- CNC(CH2)NC on the (0001) surface of ruthenium precovered with 3.9 nitrogen atoms per nm², 1.02 nm² cell: rev-vdW-DF2 (remark: the layer rearranges into a higher form than its reference, and a lower one may exist; the search may have missed a lower arrangement of the layer) adsorbate net charge from Bader charge analysis -1.23 e, adsorption-induced work function shift Δφ -0.03 eV, top harmonic vibrational frequency of the adsorbed species 3092 cm⁻¹
- the gas-phase reaction AlMeCl2(C2H4) → AlMeCl2 + C2H4: a collision-limit estimate on CCSD(T)//PBE0-D3(BJ) (remark: not checked against measurements; at the collision or kT/h limit) upper bound on log10(k∞/s⁻¹) at 300 °C 13.1
- neutral Fe atom interacting with a neutral Cs atom in vacuum, lowest electronic state found, head-on collision, by centre-of-mass energy: scalar-relativistic MP2 (remark: not checked against measurements; far from CCSD(T), as second order isn't enough) minimum internuclear distance at a collision energy of 10 eV 1.574 Å, minimum internuclear distance at a collision energy of 30 eV 1.359 Å
- reaction of Pt(CH2CHCH2)2 with SiH4 to form Pt(CH2CHCH2)(SiH3) and CH3CHCH2 in the gas phase: PW6B95-D3(BJ)//ωB97X-D3(BJ) (remark: not checked against measurements; the saddle lies below the separated products; part of the path wasn't followed, so the barrier may be higher) Δ‡H at 298 K (singlet PES, referenced to separated reactants) 47.5 kJ/mol
- elementary step CH3OH* + * → CH3* + OH* on Si-terminated TaSi2(10-12): rev-vdW-DF2 (remark: not checked against measurements) reaction energy for separately adsorbed reactants and products -1.68 eV
- baddeleyite-type hafnium oxide, Cd substitutional on Hf, net spin 1 μB at charge -1 and 0 μB at charge -2: DD-r2SCAN (remark: one charge is never the lowest (negative U); the host also self-traps holes; from an extrapolated curve; such barriers missed their lab check, and real ones can be far lower) Eb,p (classical, CC diagram, q = -2 before capture) 0.11 eV
- bare cubic TaN(100), distorted, O atom (bonded to Mo, and to Ta of the surface; one of 2 alike) of intact adsorbed MoO2Cl2, coverage 0.65 per nm²: r2SCAN on r2SCAN+rVV10 geometries (remark: the thin slab distorts; the surface is metastable, as it has a lower form) Bader effective charge of oxygen in the ground state -1.02 e, q_Bader(O) with the core hole (hole charge included) -0.70 e, number of electrons gained by the adsorbate on core-hole formation from Bader analysis, which overestimates the charge transfer 0.79
- gas-phase dissociative electron attachment e⁻ + IrCp(CO)(SMe2) → IrCp(CO)⁻ + Me2S: r2SCAN-D4//ωB97X-D3(BJ) (remark: not checked against measurements) thermodynamic threshold energy at 0 K 0.54 eV
- c-silicon, substitutional Ag dopant, charge 0, spin 1/2, about Cs symmetry, nucleus: Si with 3 Si at 2.32 to 2.35 Å and 1 Ag at 2.48 Å, 3.97 Å from the atom with the most spin: hybrid DFT (HSE06) (remark: not the lowest state that a search found; not HSE06's ground state; may be spin-contaminated; sensitive to the k-mesh) atomic spin population (Voronoi partitioning) -0.290 electrons, site-projected net spin of s character (PAW sphere) -0.018 electrons, p-orbital spin population in the atom's PAW sphere -0.120 electrons, Nd↑ − Nd↓ in the atom's PAW sphere 0.004 electrons
- Si vacancy on Rh-terminated Pnma Rh2Si(100), ideal cut, lowest-energy termination: r2SCAN + transition-state theory with r2SCAN vibrations (remark: this method missed its lab check on pure metals' adatoms) decimal logarithm of the defect diffusivity in cm²/s for surface migration along [010] at 300 °C -15.9, common logarithm of the surface mass-transport product δD (cm³/s) for diffusion along [010] in stoichiometric material at 100 °C -40.4, common logarithm of the surface mass-transport product δD (cm³/s) for diffusion along [010] in stoichiometric material at 300 °C -30.0, common logarithm of the surface mass-transport product δD (cm³/s) for diffusion along [010] in stoichiometric material at 400 °C -27.1
- individual Ag atom on a free-standing 1H-TaS2 membrane with a single-atom Ta vacancy, at the transition state for passing through: rev-vdW-DF2 distortion energy of the sheet 0.63 eV
- gaseous Ca(allyl), name: (allyl)calcium: ωB97X-D3(BJ) shortest centre–ligand Ca–C bond distance 2.528 Å, center-to-ligand d_max(Ca–C) 2.554 Å
- SiIN(C(CH3)(NCH3))(CH3)* on NiSi2(111) (Si-terminated): r2SCAN+rVV10//rev-vdW-DF2 (remark: the same calculation in rev-vdW-DF2 missed its lab check) ΔE_form against gas-phase CH4, NH3, SiH4, HI and H2 2.36 eV
- gas-phase electron-impact dissociative ionization e + TiCl3Br → TiCl3⁺ + Br + 2e: B2GP-PLYP-D3(BJ)//ωB97X-D3(BJ) (remark: not checked against measurements) thermodynamic threshold energy at 0 K 12.17 eV
- gas-phase formation of BHCl2 and Al(CH3)2Cl from BCl3 and AlH(CH3)2 via ligand exchange: r2SCAN-D4//ωB97X-D3(BJ) (remark: not checked against measurements) TS enthalpy at 298 K relative to separated reactants (singlet pathway, step 2 of 2) -115.9 kJ/mol
- gas-phase dissociative electron attachment e⁻ + GeH2(py) → GeH(py)⁻ + H, py: pyridine: B2GP-PLYP-D3(BJ)//ωB97X-D3(BJ) (remark: not checked against measurements) thermodynamic threshold energy at 0 K 2.24 eV
- alpha-quartz silica (P3221, #154), interstitial Au, charge 0, spin 1/2, about C1 symmetry, nucleus: O with 2 Si at 1.62 to 1.70 Å, 2.58 Å from the atom with the most spin: PBEsol on HSE06 geometries (remark: this charge is never the stable one) isotropic hyperfine interaction with the oxygen-17 nucleus -54.1 MHz, ¹⁷O dipolar hyperfine coupling T (A∥ = a_iso + 2T) -23.8 MHz, ¹⁷O CQ -4.42 MHz, atomic spin population (Voronoi partitioning) 0.149 electrons
- Hacac on Ir(111), Hacac: acetylacetone (enol): detailed balance with unit sticking on r2SCAN+rVV10//rev-vdW-DF2 (remark: the same calculation in rev-vdW-DF2 missed its lab check on binding energies) log10 k_des (s⁻¹) at 200 °C -1.3, log10 k_des (s⁻¹) at 300 °C 2.2, log10 k_des (s⁻¹) at 400 °C 4.7
- interstitial hydrogen in amorphous indium zinc oxide (In:Zn = 2:1): DFT (r2SCAN) (remark: a learned potential made the glass; not checked against measurements; the RPA puts such levels lower in energy) standard deviation across samples of the (+1/-1) charge transition level, using the most stable site for each charge state (hydride only for charge -1) 0.07 eV
- amorphous In2O3, In atom (neighbours O at 2.04, 2.14, 2.15 and 2.16 Å; nearest metal In at 3.21 Å; 2.18 Å from the defect) at an O vacancy (charge +1; the missing O was bonded to 4 In; nearest metals In at 2.0 Å, In at 2.2 Å, In at 2.3 Å, In at 2.7 Å and In at 3.4 Å): LAK on r2SCAN geometries (remark: not checked against measurements; a learned potential made the glass; it may ionize in a larger cell; the isotropic part lacks core polarization; this form is never the stable one in HSE06) A_iso(¹¹⁵In) 828 MHz, ¹¹⁵In hyperfine coupling tensor principal component (smallest in magnitude) 789 MHz, principal ¹¹⁵In hyperfine coupling constant of intermediate magnitude 794 MHz, principal hyperfine parameter Aii of ¹¹⁵In (largest in magnitude) 902 MHz
- P_Ti defect 1.8 Å beneath the Si-terminated (111) surface of C54-TiSi2, axes a < b < c, P relaxes off the site: rev-vdW-DF2 (remark: the clean surface is partly reconstructed; metastable, as the impurity lies lower away from the site) P z-coordinate relative to the top atoms of the clean slab (positive towards vacuum) -0.33 Å, displacement Δr of P from its nominal lattice site 1.76 Å, P–Si nearest-neighbour distance 2.21 Å, P–Ti nearest-neighbour distance 2.46 Å, net Bader charge of P -0.98 e, maximum host-atom displacement 0.91 Å
- clean Mo(110), reaction [C6H5N]H* + SiH3(NiPr2) → [C6H5N]SiH3* + HNiPr2 (SiH3(NiPr2) = (diisopropylamino)silane) at a full inhibitor layer of aniline (bound by aniline → C6H6N* + ½ H2; 2.6 per nm²), 1.54 nm² cell, gas at 10 Pa: transition-state theory on optB88-vdW//r2SCAN+rVV10 (remark: not checked against measurements; an unconfirmed saddle; with estimated vibrations) log10 of the net turnover frequency in s⁻¹ at 150 °C, neglecting competing reactions -14.9, log10 of the net turnover frequency in s⁻¹ at 250 °C, neglecting competing reactions -12.4, log10 of the net turnover frequency in s⁻¹ at 350 °C, neglecting competing reactions -10.7
- addition channel of the gas-phase CrO2Cl2 + CH3OH reaction leading to CrO(CH3O)(OH)Cl2: transition-state theory with Eckart tunneling on CCSD(T)//ωB97X-D3(BJ) (remark: not checked against measurements; may be far slower at low pressure; its basis overbinds saddles with such heavy atoms, so the barrier is probably too low) decadic logarithm of the reaction rate constant in cm³ per molecule per second at 100 °C in the high-pressure limit -33.9, decadic logarithm of the reaction rate constant in cm³ per molecule per second at 200 °C in the high-pressure limit -29.9, decadic logarithm of the reaction rate constant in cm³ per molecule per second at 300 °C in the high-pressure limit -27.2, decadic logarithm of the reaction rate constant in cm³ per molecule per second at 400 °C in the high-pressure limit -25.3
- clean TiN(100), reaction HBpin → B(pin)* + H* (HBpin = pinacolborane), 1.16 nm² cell: rev-vdW-DF2//r2SCAN+rVV10 (remark: r2SCAN+rVV10 missed its lab check on barriers) energy barrier with respect to the adsorbed state 1.30 eV, energy of the transition state with respect to the separated reactants -0.15 eV
- Zn3Y (Pnma, #62), r2SCAN structure, axes b < a < c: DFT (r2SCAN) G/A (ballistic) across (001) 0.322 ×10¹⁵ S/m², G/A (ballistic) across (100) 0.426 ×10¹⁵ S/m², G/A (ballistic) across (010) 0.488 ×10¹⁵ S/m², G/A (ballistic) across (110) 0.472 ×10¹⁵ S/m², G/A (ballistic) across (101) 0.431 ×10¹⁵ S/m², G/A (ballistic) across (011) 0.473 ×10¹⁵ S/m²
- nickel monosilicide(110) surface (Pnma, #62), outer planes as cut: Si/Si/Ni2/Si at depths of 0.0/0.4/0.9/1.4 Å, axes: 5.2 × 3.4 × 5.6 Å: r2SCAN+rVV10//rev-vdW-DF2 (remark: not checked against measurements) work function Φ 4.7 eV [experimental value: NiSi (Pnma): work function = 4.82 eV]
- CoH(PF3)3 on the Co/Si-terminated (100) surface of CoSi: rev-vdW-DF2 d(Co–H) in the adsorbate 1.66 Å
- V_Ni in a-Zr61Ni39, mean over sites: PBEsol on r2SCAN geometries (remark: not checked against measurements; a learned potential made the glass; only 2 sites gave a value; sites were chosen for an easy hop of the host's atom) formation energy referenced to bulk Ni 1.54 eV
- charge-compensated W-doped polar orthorhombic HfO2 (Pca2_1) with W on 12.5% and vacancies on 6.25% of the cation sites, stress-free, one quasi-random Hf26W4O64 cell: DFT (LDA) (remark: not checked against measurements) one third of the trace of the optical dielectric tensor 5.32
- monoclinic ZrO2(-111), hydroxylated (4.5 bridging OH per nm²), reaction MoCl5 → MoCl4* + Cl* at a full inhibitor layer of acetic acid (bound by AcOH + OH* → C2H3O2* + H2O; 4.5 per nm²), less one molecule per cell,, 1.33 nm² cell, gas at 10 Pa: transition-state theory on optB88-vdW//r2SCAN+rVV10 (remark: not checked against measurements; a higher saddle may lie on the way; an unconfirmed saddle; the product can fall back, so it assumes a further step that takes 1 s; with estimated vibrations) log10 of the net turnover frequency in s⁻¹ at 250 °C, neglecting competing reactions -7.3, log10 of the net turnover frequency in s⁻¹ at 400 °C, neglecting competing reactions -8.8, log10 of the net turnover frequency in s⁻¹ at 550 °C, neglecting competing reactions -9.7
- amorphous InGaZnO4 (cooled at 270 K/ps), Zn atom (neighbours O at 1.94, 2.01 and 2.13 Å; H at 1.66 Å; nearest metal In at 3.02 Å; 1.48 Å from the defect) at an O vacancy holding one H (charge -1; as H on metal; the missing O was bonded to 1 In, 1 Ga and 1 Zn; nearest metals Zn at 1.5 Å, Ga at 2.0 Å, In at 2.8 Å, In at 3.2 Å and Ga at 3.3 Å): r2SCAN ΔSCF (remark: not checked against measurements; a learned potential made the glass; it may ionize in a larger cell; metals trap two of the electrons, and in HSE06 such forms are almost never as stable as charge +1; without the cell's charged background, about 0.2 eV higher per unit of positive charge) Zn 2p chemical shift in binding energy, referenced to the average of all Zn sites in the defect-free film 0.16 eV
- wurtzite zinc oxide (P63mc, #186), interstitial B, in the lowest form on its migration path: DFT (r2SCAN) (remark: not checked against measurements) lowest eigenvalue of the elastic dipole tensor in charge state +3, with the Fermi level at the VBM (positive for lattice expansion) 25.7 eV, intermediate principal value of the elastic dipole tensor (positive = expansive) for charge state +3, Fermi level at the VBM 26.0 eV, maximum principal elastic dipole, charge +3, EF − E_VBM = 0 (positive for expansion) 26.0 eV